Calculated properties

[r2SCAN+rVV10//rev-vdW-DF2] reaction AlH3(N(CH3)3)(g) + 1/2 [RhCl3]2(g) → Rh(s) + AlCl3(g) + N(CH3)3(g) + 3/2 H2(g) (remark: this method missed its lab check, putting depositions too far uphill): electronic energy change of the reaction, ΔE = -4.72 eV, ΔG_rxn (200 °C, each gas at 1 bar) = -5.91 eV, ΔG_rxn (300 °C, each gas at 1 bar) = -6.14 eV, ΔG_rxn (400 °C, each gas at 1 bar) = -6.37 eV
[optB88-vdW//rev-vdW-DF2] reaction Ni(PF3)4(g) + 1/2 [AlI3]2(g) + 3/2 H2(g) → NiAl(s) + 4 PF3(g) + 3 HI(g) (remark: this method missed its lab check, putting depositions too far uphill): electronic energy change of the reaction, ΔE = 4.05 eV, ΔG_rxn (200 °C, each gas at 1 bar) = 0.72 eV, ΔG_rxn (300 °C, each gas at 1 bar) = 0.11 eV, ΔG_rxn (400 °C, each gas at 1 bar) = -0.50 eV
[r2SCAN+rVV10//rev-vdW-DF2] Mo(C6H6)(CO)3(g) + 6 O2(g) → Mo(s) + 6 CO2(g) + 3 CO(g) + 3 H2(g) (remark: this method missed its lab check, putting depositions too far uphill): electronic energy change of the reaction, ΔE = -20.67 eV, ΔG_rxn (200 °C, each gas at 1 bar) = -24.23 eV, ΔG_rxn (300 °C, each gas at 1 bar) = -24.86 eV, ΔG_rxn (400 °C, each gas at 1 bar) = -25.50 eV
[rev-vdW-DF2] reaction Ir(EtCp)(cod)(g) + 67/4 O2(g) → Ir(s) + 15 CO2(g) + 7 H2(g) + 7/2 H2O(g), cod: 1,5-cyclooctadiene (remark: this method missed its lab check, putting depositions too far uphill): electronic energy change of the reaction, ΔE = -66.89 eV, ΔG_rxn (200 °C, each gas at 1 bar) = -72.28 eV, ΔG_rxn (300 °C, each gas at 1 bar) = -73.22 eV, ΔG_rxn (400 °C, each gas at 1 bar) = -74.19 eV
[RPBE//rev-vdW-DF2] the reaction 16/3 RuAl(s) + [RuCl2(CO)3]2(g) → 2 Al2O3(s) + 4/3 AlCl3(s) + 22/3 Ru(s) + 6 C(s) (remark: this method missed its lab check, putting depositions too far uphill): electronic energy change of the reaction, ΔE = -14.06 eV, ΔG_rxn (200 °C, each gas at 1 bar) = -11.54 eV, ΔG_rxn (300 °C, each gas at 1 bar) = -11.04 eV, ΔG_rxn (400 °C, each gas at 1 bar) = -10.51 eV
[RPBE//rev-vdW-DF2] reaction Ru(C6H6)(tmm)(g) + 2 (CH3)3CNH2(g) → Ru(s) + 8 C2H4(g) + 2 HCN(g), tmm: trimethylenemethane (remark: this method missed its lab check, putting depositions too far uphill): electronic energy change of the reaction, ΔE = 5.76 eV, ΔG_rxn (200 °C, each gas at 1 bar) = -0.57 eV, ΔG_rxn (300 °C, each gas at 1 bar) = -1.74 eV, ΔG_rxn (400 °C, each gas at 1 bar) = -2.90 eV
[rev-vdW-DF2] reaction TiBr4(g) + SiCl4(g) + 4 H2(g) → TiSi(s) + 4 HBr(g) + 4 HCl(g) (remark: this method missed its lab check, putting depositions too far uphill): electronic energy change of the reaction, ΔE = 6.29 eV, ΔG_rxn (200 °C, each gas at 1 bar) = 4.76 eV, ΔG_rxn (300 °C, each gas at 1 bar) = 4.45 eV, ΔG_rxn (400 °C, each gas at 1 bar) = 4.15 eV
[r2SCAN+rVV10//rev-vdW-DF2] the reaction 4 RuAl(s) + [Al(N(CH3)2)3]2(g) → 6 AlN(s) + 4 Ru(s) + 3 C(s) + 9 CH4(g) (remark: this method missed its lab check, putting depositions too far uphill): electronic energy change of the reaction, ΔE = -14.42 eV, ΔG_rxn (200 °C, each gas at 1 bar) = -19.75 eV, ΔG_rxn (300 °C, each gas at 1 bar) = -20.69 eV, ΔG_rxn (400 °C, each gas at 1 bar) = -21.61 eV
[rev-vdW-DF2] reaction 3 MoBr4(g) + 7 SiHCl3(g) + H2(g) → Mo3Si(s) + 6 SiBr2Cl2(g) + 9 HCl(g) (remark: this method missed its lab check, putting depositions too far uphill): electronic energy change of the reaction, ΔE = -0.43 eV, ΔG_rxn (200 °C, each gas at 1 bar) = -2.57 eV, ΔG_rxn (300 °C, each gas at 1 bar) = -2.99 eV, ΔG_rxn (400 °C, each gas at 1 bar) = -3.41 eV
[RPBE//rev-vdW-DF2] reaction 5 Rh(acac)(CO)2(g) + 3 SiHCl3(g) + 11/2 H2(g) → Rh5Si3(s) + 5 CH3CCH(g) + 5 CH2CO(g) + 10 CO(g) + 9 HCl(g) + 5 H2O(g), acac: acetylacetonate (remark: this method missed its lab check, putting depositions too far uphill): electronic energy change of the reaction, ΔE = 20.32 eV, ΔG_rxn (200 °C, each gas at 1 bar) = 3.56 eV, ΔG_rxn (300 °C, each gas at 1 bar) = 0.34 eV, ΔG_rxn (400 °C, each gas at 1 bar) = -2.84 eV
[RPBE//rev-vdW-DF2] reaction Rh(s) + RhF6(g) → 2 RhF3(s) (remark: this method missed its lab check, putting depositions too far uphill): electronic energy change of the reaction, ΔE = -2.43 eV, ΔG_rxn (200 °C, each gas at 1 bar) = -1.28 eV, ΔG_rxn (300 °C, each gas at 1 bar) = -1.06 eV, ΔG_rxn (400 °C, each gas at 1 bar) = -0.84 eV
[RPBE//rev-vdW-DF2] reaction 3 Rh(acac)(CO)2(g) + 2 Si2H6(g) → Rh3Si4(s) + 3 CH3CCH(g) + 3 CH2CO(g) + 6 CO(g) + 9/2 H2(g) + 3 H2O(g), acac: acetylacetonate (remark: this method missed its lab check, putting depositions too far uphill): electronic energy change of the reaction, ΔE = 6.79 eV, ΔG_rxn (200 °C, each gas at 1 bar) = -3.97 eV, ΔG_rxn (300 °C, each gas at 1 bar) = -6.01 eV, ΔG_rxn (400 °C, each gas at 1 bar) = -8.03 eV
[rev-vdW-DF2] reaction 2 MoOCl4(g) + 14/3 SiH3Cl(g) → MoSi2(s) + MoO2Cl2(g) + 8/3 SiCl4(g) + 7 H2(g) (remark: this method missed its lab check, putting depositions too far uphill): electronic energy change of the reaction, ΔE = -5.61 eV, ΔG_rxn (200 °C, each gas at 1 bar) = -7.44 eV, ΔG_rxn (300 °C, each gas at 1 bar) = -7.76 eV, ΔG_rxn (400 °C, each gas at 1 bar) = -8.10 eV
[r2SCAN+rVV10//rev-vdW-DF2] reaction Co(tmeda)Cl2(g) + 2 SiH3N(CH3)2(g) → CoSi2(s) + tmeda(g) + 2 HN(CH3)2(g) + H2(g) + 2 HCl(g), tmeda: tetramethylethylenediamine (remark: this method missed its lab check, putting depositions too far uphill): electronic energy change of the reaction, ΔE = 0.37 eV, ΔG_rxn (200 °C, each gas at 1 bar) = -1.33 eV, ΔG_rxn (300 °C, each gas at 1 bar) = -1.68 eV, ΔG_rxn (400 °C, each gas at 1 bar) = -2.03 eV
[r2SCAN+rVV10//rev-vdW-DF2] reaction Pt(CH2CHCH2)2(g) + SiH4(g) → PtSi(s) + 2 CH3CHCH2(g) + H2(g) (remark: this method missed its lab check, putting depositions too far uphill): electronic energy change of the reaction, ΔE = -3.58 eV, ΔG_rxn (200 °C, each gas at 1 bar) = -4.24 eV, ΔG_rxn (300 °C, each gas at 1 bar) = -4.40 eV, ΔG_rxn (400 °C, each gas at 1 bar) = -4.56 eV
[rev-vdW-DF2] the reaction 1/2 [RuF5]2(g) + 9/8 Si2H6(g) → RuSi(s) + 5/4 SiF4(g) + 27/8 H2(g) (remark: this method missed its lab check, putting depositions too far uphill): electronic energy change of the reaction, ΔE = -11.43 eV, ΔG_rxn (200 °C, each gas at 1 bar) = -13.02 eV, ΔG_rxn (300 °C, each gas at 1 bar) = -13.32 eV, ΔG_rxn (400 °C, each gas at 1 bar) = -13.62 eV
[r2SCAN+rVV10//rev-vdW-DF2] the reaction Ti(CH3)Cl3(g) + Al(CH3)3(g) → TiAl(s) + 1/2 C2H6(g) + 3 CH3Cl(g) (remark: this method missed its lab check, putting depositions too far uphill): electronic energy change of the reaction, ΔE = 3.29 eV, ΔG_rxn (200 °C, each gas at 1 bar) = 2.91 eV, ΔG_rxn (300 °C, each gas at 1 bar) = 2.81 eV, ΔG_rxn (400 °C, each gas at 1 bar) = 2.72 eV
[r2SCAN+rVV10//rev-vdW-DF2] reaction Co(Me-amd)2(g) + SiH3CH3(g) → CoSi(s) + HMe-amd(g) + CH3NCNCH3(g) + C2H4(g) + 2 H2(g), HMe-amd: N,N'-dimethylacetamidine, Me-amd: N,N'-dimethylacetamidinate (remark: this method missed its lab check, putting depositions too far uphill): electronic energy change of the reaction, ΔE = 0.46 eV, ΔG_rxn (200 °C, each gas at 1 bar) = -1.51 eV, ΔG_rxn (300 °C, each gas at 1 bar) = -1.88 eV, ΔG_rxn (400 °C, each gas at 1 bar) = -2.25 eV
[optB88-vdW//rev-vdW-DF2] reaction Ru(CH3)Cp(CO)2(g) → Ru(s) + 5 C(s) + CO2(g) + 2 CH4(g) (remark: this method missed its lab check, putting depositions too far uphill): electronic energy change of the reaction, ΔE = -3.62 eV, ΔG_rxn (200 °C, each gas at 1 bar) = -4.58 eV, ΔG_rxn (300 °C, each gas at 1 bar) = -4.77 eV, ΔG_rxn (400 °C, each gas at 1 bar) = -4.94 eV
[r2SCAN+rVV10//rev-vdW-DF2] reaction Co(acac)2(g) + AlI3(g) → CoAl(s) + 2 CH3CHCH2(g) + 11/3 CO(g) + 3/2 I2(g) + 1/3 CH4(g) + 1/3 H2O(g), acac: acetylacetonate (remark: this method missed its lab check, putting depositions too far uphill): electronic energy change of the reaction, ΔE = 7.13 eV, ΔG_rxn (200 °C, each gas at 1 bar) = 2.36 eV, ΔG_rxn (300 °C, each gas at 1 bar) = 1.45 eV, ΔG_rxn (400 °C, each gas at 1 bar) = 0.56 eV
[rev-vdW-DF2] the reaction 6 Mo(s) + Si2H6(g) → 2 Mo3Si(s) + 3 H2(g) (remark: not checked against measurements): electronic energy change of the reaction, ΔE = -2.99 eV, ΔG_rxn (200 °C, each gas at 1 bar) = -3.95 eV, ΔG_rxn (300 °C, each gas at 1 bar) = -4.12 eV, ΔG_rxn (400 °C, each gas at 1 bar) = -4.30 eV
[RPBE//rev-vdW-DF2] the reaction Ni(CH2CHCH2)2(g) + 3 AlH(CH3)2(g) → NiAl3(s) + 6 C2H2(g) + 19/2 H2(g) (remark: this method missed its lab check, putting depositions too far uphill): electronic energy change of the reaction, ΔE = 12.43 eV, ΔG_rxn (200 °C, each gas at 1 bar) = 4.34 eV, ΔG_rxn (300 °C, each gas at 1 bar) = 2.99 eV, ΔG_rxn (400 °C, each gas at 1 bar) = 1.63 eV
[rev-vdW-DF2] reaction Co(iPr-amd)2(g) → Co(s) + HiPr-amd(g) + CH3CCH(g) + 2 CH3CN(g) + 1/2 C2H4(g) + 2 H2(g), HiPr-amd: N,N'-diisopropylacetamidine, iPr-amd: N,N'-diisopropylacetamidinate (remark: this method missed its lab check, putting depositions too far uphill): electronic energy change of the reaction, ΔE = 4.25 eV, ΔG_rxn (200 °C, each gas at 1 bar) = -0.70 eV, ΔG_rxn (300 °C, each gas at 1 bar) = -1.58 eV, ΔG_rxn (400 °C, each gas at 1 bar) = -2.45 eV
[r2SCAN+rVV10//rev-vdW-DF2] reaction Rh(acac)3(g) + AlH3(N(CH3)3)(g) → RhAl(s) + N(CH3)3(g) + 3 CH2CCHCCH(g) + 6 H2O(g), acac: acetylacetonate (remark: this method missed its lab check, putting depositions too far uphill): electronic energy change of the reaction, ΔE = 10.09 eV, ΔG_rxn (200 °C, each gas at 1 bar) = 3.08 eV, ΔG_rxn (300 °C, each gas at 1 bar) = 1.72 eV, ΔG_rxn (400 °C, each gas at 1 bar) = 0.37 eV
[rev-vdW-DF2] net deposition reaction TaBr5 (g) + 9⁄4 Si2H6 (g) -> TaSi2 (s) + 5⁄2 SiBr2 (g) + 27⁄4 H2 (g) (remark: this method missed its lab check, putting depositions too far uphill): electronic energy change of the reaction, ΔE = 1.33 eV, ΔG_rxn (200 °C, each gas at 1 bar) = -2.38 eV, ΔG_rxn (300 °C, each gas at 1 bar) = -3.07 eV, ΔG_rxn (400 °C, each gas at 1 bar) = -3.77 eV
[rev-vdW-DF2] reaction Ni(CH2CHCH2)Cp(g) + 1/3 Si3H8(g) → NiSi(s) + 8/5 CpH(g) + 23/15 H2(g) (remark: this method missed its lab check, putting depositions too far uphill): electronic energy change of the reaction, ΔE = -1.47 eV, ΔG_rxn (200 °C, each gas at 1 bar) = -2.53 eV, ΔG_rxn (300 °C, each gas at 1 bar) = -2.73 eV, ΔG_rxn (400 °C, each gas at 1 bar) = -2.92 eV
[RPBE//rev-vdW-DF2] reaction 15/4 Cu(s) + SiH4(g) → 1/4 Cu15Si4(s) + 2 H2(g) (remark: not checked against measurements): electronic energy change of the reaction, ΔE = -0.31 eV, ΔG_rxn (200 °C, each gas at 1 bar) = -0.90 eV, ΔG_rxn (300 °C, each gas at 1 bar) = -1.01 eV, ΔG_rxn (400 °C, each gas at 1 bar) = -1.13 eV
[r2SCAN+rVV10//rev-vdW-DF2] reaction Nb(CH3)3Cl2(g) + Si3H8(g) → NbSi2(s) + SiCl2(g) + 5/2 H2(g) + 3 CH4(g) (remark: this method missed its lab check, putting depositions too far uphill): electronic energy change of the reaction, ΔE = -3.28 eV, ΔG_rxn (200 °C, each gas at 1 bar) = -5.37 eV, ΔG_rxn (300 °C, each gas at 1 bar) = -5.81 eV, ΔG_rxn (400 °C, each gas at 1 bar) = -6.24 eV